Simulation summary

An O atom (neighbours In at 2.19 Å (which has 6 O), In at 2.20 Å (5 O), In at 2.25 Å (6 O)) in amorphous mixed oxide of indium, gallium and zinc in the atomic proportions 10:1:1 (no defects, quench #4, broadening = 1 eV, energy calibrated to expt. ZnO peak) was studied in LAK with a full core hole on r²SCAN geometries (remark: such values missed their lab check; a learned potential made the glass), where its onset of the O K-edge absorption (where the cross-section reaches 0.25 Mb) equals 531.05 eV, its centroid of the O K-edge absorption (over 528 to 548 eV) equals 537.90 eV, its peak energy of the O K-edge absorption (1st of 2 peaks) equals 532.8 eV and its peak energy of the O K-edge absorption (2nd of 2 peaks) equals 536.0 eV.
An O atom (neighbours In at 2.08 Å (which has 5 O), In at 2.12 Å (5 O), In at 2.33 Å (6 O), In at 2.34 Å (6 O)) in amorphous InGaZnO4 with a low mass density of 5.53 g cm⁻³ (no defects, quench #1, broadening = 1 eV, energy calibrated to expt. ZnO peak) was studied in r²SCAN with half a core hole (remark: such values missed their lab check; a learned potential made the glass), where its onset of the O K-edge absorption (where the cross-section reaches 0.25 Mb) equals 531.27 eV, its centroid of the O K-edge absorption (over 528 to 548 eV) equals 538.47 eV, its peak energy of the O K-edge absorption (1st of 3 peaks) equals 533.2 eV, its peak energy of the O K-edge absorption (2nd of 3 peaks) equals 537.8 eV and its peak energy of the O K-edge absorption (3rd of 3 peaks) equals 540.7 eV.
Within LAK with a full core hole on r²SCAN geometries, an O atom (neighbours Ga at 1.85 Å (which has 5 O), Ga at 1.94 Å (5 O), Ga at 2.00 Å (5 O)) in amorphous Ga2O3 (a-Ga2O3) (no defects, quench #3, broadening = 1 eV, energy calibrated to expt. ZnO peak) (remark: such values missed their lab check; a learned potential made the glass) is found to have an onset of the O K-edge absorption (where the cross-section reaches 0.25 Mb) of 532.81 eV, a centroid of the O K-edge absorption (over 528 to 548 eV) of 538.74 eV, a peak energy of the O K-edge absorption (1st of 2 peaks) of 534.6 eV and a peak energy of the O K-edge absorption (2nd of 2 peaks) of 538.1 eV.
Within LAK with a full core hole on r²SCAN geometries, an O atom (neighbours Ga at 1.92 Å (which has 4 O), Zn at 1.99 Å (4 O), In at 2.15 Å (5 O), In at 2.48 Å (6 O); 2.55 Å from the defect) at an O vacancy (charge 0; the missing O was bonded to 2 In, 1 Ga and 1 Zn; nearest metals In at 1.4 Å, Ga at 1.7 Å, Zn at 2.5 Å, In at 2.5 Å and In at 3.7 Å) in amorphous In-Ga-Zn oxide (In:Ga:Zn = 3:1:1) (1 eV broadening, energy scale calibrated to ZnO's measured peak) (remark: such values missed their lab check; a learned potential made the glass) is found to have an onset of the O K-edge absorption (where the cross-section reaches 0.25 Mb) of 532.03 eV, a centroid of the O K-edge absorption (over 528 to 548 eV) of 538.37 eV, a peak energy of the O K-edge absorption (1st of 3 peaks) of 533.8 eV, a peak energy of the O K-edge absorption (2nd of 3 peaks) of 537.5 eV and a peak energy of the O K-edge absorption (3rd of 3 peaks) of 542.8 eV.
The mean spectrum of 8 random O atoms in indium gallium oxide (amorphous, 1 In per 1 Ga) (no defects, quench #2, broadening = 1 eV, energy calibrated to expt. ZnO peak) was studied in LAK with a full core hole on r²SCAN geometries (remark: such values missed their lab check; a learned potential made the glass), where its onset of the O K-edge absorption (where the cross-section reaches 0.25 Mb) equals 531.95 eV, its centroid of the O K-edge absorption (over 528 to 548 eV) equals 538.48 eV, its peak energy of the O K-edge absorption (1st of 2 peaks) equals 534.7 eV and its peak energy of the O K-edge absorption (2nd of 2 peaks) equals 538.0 eV.
Within r²SCAN with a full core hole, an O atom (neighbours Zn at 1.95 Å (which has 4 O), Zn at 2.04 Å (4 O), In at 2.10 Å (5 O), In at 2.14 Å (6 O)) in amorphous mixed oxide of indium, gallium and zinc in the atomic proportions 1:3:2 (no defects, quench #2, broadening = 1 eV, energy calibrated to expt. ZnO peak) (remark: such values missed their lab check; a learned potential made the glass) is found to have an onset of the O K-edge absorption (where the cross-section reaches 0.25 Mb) of 531.94 eV, a centroid of the O K-edge absorption (over 528 to 548 eV) of 538.81 eV, a peak energy of the O K-edge absorption (1st of 4 peaks) of 533.6 eV, a peak energy of the O K-edge absorption (2nd of 4 peaks) of 536.8 eV, a peak energy of the O K-edge absorption (3rd of 4 peaks) of 541.5 eV and a peak energy of the O K-edge absorption (4th of 4 peaks) of 544.6 eV.
An O atom (neighbours Ga at 1.82 Å (which has 4 O), Zn at 1.95 Å (5 O), Zn at 2.00 Å (4 O)) in amorphous In-Ga-Zn oxide (In:Ga:Zn = 5:1:3) (defect-free, quenched sample 4, 1 eV broadening, energy scale calibrated to ZnO's measured peak) was studied in r²SCAN with half a core hole (remark: such values missed their lab check; a learned potential made the glass), where its onset of the O K-edge absorption (where the cross-section reaches 0.25 Mb) equals 531.86 eV, its centroid of the O K-edge absorption (over 528 to 548 eV) equals 538.95 eV, its peak energy of the O K-edge absorption (1st of 3 peaks) equals 534.4 eV, its peak energy of the O K-edge absorption (2nd of 3 peaks) equals 537.7 eV and its peak energy of the O K-edge absorption (3rd of 3 peaks) equals 542.2 eV.
An O atom (of a hydroxyl; neighbours Zn at 2.16 Å (which has 4 O), In at 2.25 Å (5 O), Zn at 2.26 Å (5 O); H at 0.974 Å; 0.97 Å from the defect) at interstitial H (charge +1; as a hydroxyl; nearest metals Zn at 2.2 Å, Zn at 2.3 Å, In at 2.7 Å, In at 2.8 Å and Zn at 2.9 Å) in indium zinc oxide (amorphous, 1 In per 3 Zn) (broadening of 1 eV, energy axis shifted so the ZnO peak matches experiment) was studied in r²SCAN with half a core hole (remark: such values missed their lab check; a learned potential made the glass), where its onset of the O K-edge absorption (where the cross-section reaches 0.25 Mb) equals 533.15 eV, its centroid of the O K-edge absorption (over 528 to 548 eV) equals 539.35 eV, its peak energy of the O K-edge absorption (1st of 2 peaks) equals 536.3 eV and its peak energy of the O K-edge absorption (2nd of 2 peaks) equals 538.0 eV.
Within r²SCAN with half a core hole, an O atom (neighbours Ga at 1.84 Å (which has 4 O), Zn at 1.95 Å (5 O), Zn at 2.04 Å (4 O), In at 2.15 Å (6 O)) in amorphous mixed oxide of indium, gallium and zinc in the atomic proportions 3:1:2 (defect-free, quenched sample 2, rearranged to a lower-energy structure, broadened by 1 eV, energy axis aligned to the experimental ZnO peak) (remark: such values missed their lab check; a learned potential made the glass) is found to have an onset of the O K-edge absorption (where the cross-section reaches 0.25 Mb) of 532.71 eV, a centroid of the O K-edge absorption (over 528 to 548 eV) of 539.35 eV, a peak energy of the O K-edge absorption (1st of 4 peaks) of 534.9 eV, a peak energy of the O K-edge absorption (2nd of 4 peaks) of 538.8 eV, a peak energy of the O K-edge absorption (3rd of 4 peaks) of 540.4 eV and a peak energy of the O K-edge absorption (4th of 4 peaks) of 544.1 eV.
Within r²SCAN with a full core hole, the mean spectrum of 8 random O atoms in amorphous In-Ga-Zn oxide (In:Ga:Zn = 2:1:1) (defect-free, quenched sample 4, 1 eV broadening, energy scale calibrated to ZnO's measured peak) (remark: such values missed their lab check; a learned potential made the glass) is found to have an onset of the O K-edge absorption (where the cross-section reaches 0.25 Mb) of 531.65 eV, a centroid of the O K-edge absorption (over 528 to 548 eV) of 538.46 eV, a peak energy of the O K-edge absorption (1st of 2 peaks) of 533.3 eV and a peak energy of the O K-edge absorption (2nd of 2 peaks) of 537.7 eV.
A random O atom in amorphous In-Zn oxide (In:Zn = 1:1) (defect-free) was studied in LAK with a full core hole on r²SCAN geometries (remark: such values missed their lab check; a learned potential made the glass), where its onset of the O K-edge absorption (where the cross-section reaches 0.25 Mb, with 1 eV broadening, calibrated to ZnO's measured peak, mean over the 4 sites where it's bonded to 4 In) equals 531.32 eV, its onset of the O K-edge absorption (where the cross-section reaches 0.25 Mb, with 1 eV broadening, calibrated to ZnO's measured peak, mean over the 4 sites where it's bonded to 1 In and 3 Zn) equals 531.96 eV, its centroid of the O K-edge absorption (over 528 to 548 eV, with 1 eV broadening, calibrated to ZnO's measured peak, mean over 32 sites) equals 538.26 eV, its centroid of the O K-edge absorption (over 528 to 548 eV, with 1 eV broadening, calibrated to ZnO's measured peak, lowest of 32 sites) equals 537.48 eV, its centroid of the O K-edge absorption (over 528 to 548 eV, with 1 eV broadening, calibrated to ZnO's measured peak, highest of 32 sites) equals 538.65 eV and its scatter (1σ) of the centroid of the O K-edge absorption (over 32 sites) equals 0.27 eV.
An O atom (neighbours Ga at 1.96 Å (which has 4 O), Zn at 2.01 Å (4 O), In at 2.05 Å (4 O); 1.81 Å from the defect) at an O vacancy (charge +2; the missing O was bonded to 3 In and 1 Ga; nearest metals Ga at 1.6 Å, In at 2.1 Å, In at 2.5 Å, In at 2.8 Å and In at 3.3 Å) in amorphous mixed oxide of indium, gallium and zinc in the atomic proportions 4:1:1 (broadening of 1 eV, energy axis shifted so the ZnO peak matches experiment) was studied in LAK with a full core hole on r²SCAN geometries (remark: such values missed their lab check; a learned potential made the glass), where its onset of the O K-edge absorption (where the cross-section reaches 0.25 Mb) equals 531.07 eV, its centroid of the O K-edge absorption (over 528 to 548 eV) equals 538.53 eV, its peak energy of the O K-edge absorption (1st of 4 peaks) equals 533.7 eV, its peak energy of the O K-edge absorption (2nd of 4 peaks) equals 538.5 eV, its peak energy of the O K-edge absorption (3rd of 4 peaks) equals 542.4 eV and its peak energy of the O K-edge absorption (4th of 4 peaks) equals 546.1 eV.
An O atom (of a hydroxyl; neighbours Zn at 2.07 Å (which has 4 O), In at 2.22 Å (5 O); H at 0.998 Å; 1.0 Å from the defect) at interstitial H (charge +1; as a hydroxyl; nearest metals Zn at 2.5 Å, In at 2.6 Å, Ga at 2.7 Å, In at 2.8 Å and Zn at 2.9 Å) in amorphous In-Ga-Zn oxide (In:Ga:Zn = 1:1:4) (1 eV broadening, energy scale calibrated to ZnO's measured peak) was studied in r²SCAN with half a core hole (remark: such values missed their lab check; a learned potential made the glass), where its onset of the O K-edge absorption (where the cross-section reaches 0.25 Mb) equals 532.22 eV, its centroid of the O K-edge absorption (over 528 to 548 eV) equals 539.82 eV, its peak energy of the O K-edge absorption (1st of 2 peaks) equals 534.9 eV and its peak energy of the O K-edge absorption (2nd of 2 peaks) equals 541.1 eV.
Within LAK with a full core hole on r²SCAN geometries, an O atom (neighbours In at 2.07 Å (which has 5 O), In at 2.08 Å (6 O), In at 2.14 Å (6 O)) in amorphous In2O3 (a-In2O3) (no defects, quench #2, broadening = 1 eV, energy calibrated to expt. ZnO peak) (remark: such values missed their lab check; a learned potential made the glass) is found to have an onset of the O K-edge absorption (where the cross-section reaches 0.25 Mb) of 531.45 eV, a centroid of the O K-edge absorption (over 528 to 548 eV) of 538.09 eV, a peak energy of the O K-edge absorption (1st of 3 peaks) of 534.0 eV, a peak energy of the O K-edge absorption (2nd of 3 peaks) of 535.7 eV and a peak energy of the O K-edge absorption (3rd of 3 peaks) of 538.1 eV.
Within r²SCAN with half a core hole, an O atom (neighbours Ga at 1.86 Å (which has 5 O), Zn at 1.91 Å (4 O), In at 2.06 Å (5 O); 2.53 Å from the defect) at an O vacancy (charge +2; the missing O was bonded to 1 In and 2 Ga; nearest metals In at 1.8 Å, Ga at 1.9 Å, Ga at 2.2 Å, Ga at 3.5 Å and Zn at 3.7 Å) in amorphous mixed oxide of indium, gallium and zinc in the atomic proportions 1:2:1 (broadening of 1 eV, energy axis shifted so the ZnO peak matches experiment) (remark: such values missed their lab check; a learned potential made the glass; includes a lasting rearrangement of the glass) is found to have an onset of the O K-edge absorption (where the cross-section reaches 0.25 Mb) of 531.40 eV, a centroid of the O K-edge absorption (over 528 to 548 eV) of 539.24 eV, a peak energy of the O K-edge absorption (1st of 6 peaks) of 534.3 eV, a peak energy of the O K-edge absorption (2nd of 6 peaks) of 536.5 eV, a peak energy of the O K-edge absorption (3rd of 6 peaks) of 538.4 eV and a peak energy of the O K-edge absorption (4th of 6 peaks) of 541.4 eV.
Within r²SCAN with a full core hole, an O atom (neighbours Zn at 1.99 Å (which has 4 O), In at 2.12 Å (5 O), In at 2.16 Å (5 O)) in amorphous mixed oxide of indium, gallium and zinc in the atomic proportions 5:1:6 (no defects, quench #2, broadening = 1 eV, energy calibrated to expt. ZnO peak) (remark: such values missed their lab check; a learned potential made the glass) is found to have an onset of the O K-edge absorption (where the cross-section reaches 0.25 Mb) of 531.04 eV, a centroid of the O K-edge absorption (over 528 to 548 eV) of 538.23 eV, a peak energy of the O K-edge absorption (1st of 4 peaks) of 532.7 eV, a peak energy of the O K-edge absorption (2nd of 4 peaks) of 534.9 eV, a peak energy of the O K-edge absorption (3rd of 4 peaks) of 539.0 eV and a peak energy of the O K-edge absorption (4th of 4 peaks) of 542.1 eV.
Within r²SCAN with half a core hole, an O atom (of a hydroxyl; neighbours Ga at 1.92 Å (which has 5 O), Zn at 2.00 Å (4 O); H at 0.995 Å; 1.0 Å from the defect) at interstitial H (charge +1; as a hydroxyl; nearest metals Ga at 2.3 Å, Zn at 2.5 Å, Zn at 2.9 Å, In at 3.0 Å and In at 3.1 Å) in amorphous mixed oxide of indium, gallium and zinc in the atomic proportions 2:2:1 (broadening of 1 eV, energy axis shifted so the ZnO peak matches experiment) (remark: such values missed their lab check; a learned potential made the glass) is found to have an onset of the O K-edge absorption (where the cross-section reaches 0.25 Mb) of 534.28 eV, a centroid of the O K-edge absorption (over 528 to 548 eV) of 539.99 eV, a peak energy of the O K-edge absorption (1st of 2 peaks) of 537.9 eV and a peak energy of the O K-edge absorption (2nd of 2 peaks) of 540.4 eV.
Within LAK with a full core hole on r²SCAN geometries, an O atom (neighbours Zn at 1.94 Å (which has 4 O), Zn at 1.95 Å (5 O), Zn at 1.97 Å (4 O), In at 2.08 Å (6 O)) in amorphous mixed oxide of indium, gallium and zinc in the atomic proportions 1:3:6 (no defects, quench #2, broadening = 1 eV, energy calibrated to expt. ZnO peak) (remark: such values missed their lab check; a learned potential made the glass) is found to have an onset of the O K-edge absorption (where the cross-section reaches 0.25 Mb) of 532.36 eV, a centroid of the O K-edge absorption (over 528 to 548 eV) of 538.66 eV, a peak energy of the O K-edge absorption (1st of 2 peaks) of 535.7 eV and a peak energy of the O K-edge absorption (2nd of 2 peaks) of 539.1 eV.
Within LAK with a full core hole on r²SCAN geometries, an O atom (neighbours Ga at 1.84 Å (which has 4 O), Ga at 1.87 Å (5 O), In at 2.22 Å (6 O)) in indium gallium oxide (amorphous, 3 In per 1 Ga) (no defects, quench #4, broadening = 1 eV, energy calibrated to expt. ZnO peak) (remark: such values missed their lab check; a learned potential made the glass) is found to have an onset of the O K-edge absorption (where the cross-section reaches 0.25 Mb) of 532.08 eV, a centroid of the O K-edge absorption (over 528 to 548 eV) of 538.65 eV, a peak energy of the O K-edge absorption (1st of 3 peaks) of 534.1 eV, a peak energy of the O K-edge absorption (2nd of 3 peaks) of 536.8 eV and a peak energy of the O K-edge absorption (3rd of 3 peaks) of 540.9 eV.
Within LAK with a full core hole on r²SCAN geometries, an O atom (neighbours Ga at 1.81 Å (which has 4 O), Zn at 2.05 Å (4 O), In at 2.14 Å (6 O)) in amorphous mixed oxide of indium, gallium and zinc in the atomic proportions 4:2:3 (no defects, quench #4, broadening = 1 eV, energy calibrated to expt. ZnO peak) (remark: such values missed their lab check; a learned potential made the glass) is found to have an onset of the O K-edge absorption (where the cross-section reaches 0.25 Mb) of 531.85 eV, a centroid of the O K-edge absorption (over 528 to 548 eV) of 538.35 eV, a peak energy of the O K-edge absorption (1st of 4 peaks) of 534.1 eV, a peak energy of the O K-edge absorption (2nd of 4 peaks) of 536.6 eV, a peak energy of the O K-edge absorption (3rd of 4 peaks) of 540.9 eV and a peak energy of the O K-edge absorption (4th of 4 peaks) of 543.4 eV.